Simulation summary

DFT (r2SCAN) run on PdCo7Si2Ge2 (Pm, no. 6), neutral Co vacancy (V_Co) (site 5 of 7), relative to the pure elements, supercell of 24 atoms finished: formation energy = 1.28 eV